Simulation summary

vacancy-ordered double perovskite rubidium hexachloroplatinate(IV); Boltzmann equation in r²SCAN; relative coherence contribution to the lattice thermal conductivity at 300 K (BTE, r2SCAN): 16.71 %; κL anisotropy (max/min) at 300 K from the r²SCAN phonon BTE: 1.00; smallest principal value of the lattice thermal conductivity tensor at 300 K from the Boltzmann transport equation with r²SCAN: 0.56 W m⁻¹ K⁻¹; average relative linewidth ⟨Γ/ω⟩ at 300 K from the r2SCAN phonon Boltzmann equation: 5.53 %; average lattice thermal conductivity at 300 K from the Boltzmann transport equation with r2SCAN: 0.56 W m⁻¹ K⁻¹; average lattice thermal conductivity at 300 K for a grain size of 50 nm (r2SCAN): 0.5 W m⁻¹ K⁻¹
cubic boron monoarsenide (space group F-43m, no. 216); Boltzmann equation in r²SCAN; relative coherence contribution to the lattice thermal conductivity at 300 K (BTE, r2SCAN): 0.04 %; κL anisotropy (max/min) at 300 K from the r²SCAN phonon BTE: 1.00; smallest principal value of the lattice thermal conductivity tensor at 300 K from the Boltzmann transport equation with r²SCAN: 1408.43 W m⁻¹ K⁻¹; average relative linewidth ⟨Γ/ω⟩ at 300 K from the r2SCAN phonon Boltzmann equation: 0.03 %; average lattice thermal conductivity at 300 K from the Boltzmann transport equation with r2SCAN: 1408.43 W m⁻¹ K⁻¹ [lab value: thermal conductivity 1160 W/(m K) (zincblende, single crystal, 298 K, natural boron, highest of many spots, time-domain thermoreflectance)]